{"compound": "Ga2Mn3Zn", "space_group": "P4/mmm", "method": "r²SCAN", "imaginary part of the interband dielectric function at 0.5 eV": 50, "imaginary part of the interband dielectric function at 0.75 eV": 38, "imaginary part of the interband dielectric function at 1 eV": 29, "imaginary part of the interband dielectric function at 1.25 eV": 23, "imaginary part of the interband dielectric function at 1.5 eV": 20, "imaginary part of the interband dielectric function at 2 eV": 17}
{"compound": "Ag2Ca3Ge", "space_group": "P-3m1", "method": "r²SCAN", "imaginary part of the interband dielectric function at 0.5 eV": 49, "imaginary part of the interband dielectric function at 0.75 eV": 43, "imaginary part of the interband dielectric function at 1 eV": 50, "imaginary part of the interband dielectric function at 1.25 eV": 29, "imaginary part of the interband dielectric function at 1.5 eV": 19, "imaginary part of the interband dielectric function at 2 eV": 11}
{"compound": "PdTe5Y6", "space_group": "C2/m", "method": "r²SCAN+rVV10", "imaginary part of the interband dielectric function at 0.5 eV": 38, "imaginary part of the interband dielectric function at 0.75 eV": 27, "imaginary part of the interband dielectric function at 1 eV": 21, "imaginary part of the interband dielectric function at 1.25 eV": 14, "imaginary part of the interband dielectric function at 1.5 eV": 10, "imaginary part of the interband dielectric function at 2 eV": 5.6}
{"compound": "BaPd6Si4", "space_group": "P-6m2", "method": "r²SCAN", "imaginary part of the interband dielectric function at 0.5 eV": 50, "imaginary part of the interband dielectric function at 0.75 eV": 57, "imaginary part of the interband dielectric function at 1 eV": 51, "imaginary part of the interband dielectric function at 1.25 eV": 30, "imaginary part of the interband dielectric function at 1.5 eV": 16, "imaginary part of the interband dielectric function at 2 eV": 9.9}
{"compound": "Ge2Mg", "space_group": "R-3m", "method": "r²SCAN", "imaginary part of the interband dielectric function at 3 eV": 32, "imaginary part of the interband dielectric function at 5 eV": 7.5}
{"compound": "CGeHfNb", "space_group": "P-3m1", "method": "r²SCAN", "imaginary part of the interband dielectric function at 3 eV": 16, "imaginary part of the interband dielectric function at 5 eV": 11}
{"compound": "Au6In2Pd", "space_group": "C2/m", "method": "r²SCAN", "imaginary part of the interband dielectric function at 0.5 eV": 98, "imaginary part of the interband dielectric function at 0.75 eV": 36, "imaginary part of the interband dielectric function at 1 eV": 22, "imaginary part of the interband dielectric function at 1.25 eV": 20, "imaginary part of the interband dielectric function at 1.5 eV": 13, "imaginary part of the interband dielectric function at 2 eV": 9.9}
{"compound": "P2Rh9Sn3Y3", "space_group": "P-62m", "method": "r²SCAN", "imaginary part of the interband dielectric function at 0.5 eV": 50, "imaginary part of the interband dielectric function at 0.75 eV": 31, "imaginary part of the interband dielectric function at 1 eV": 29, "imaginary part of the interband dielectric function at 1.25 eV": 27, "imaginary part of the interband dielectric function at 1.5 eV": 21, "imaginary part of the interband dielectric function at 2 eV": 18}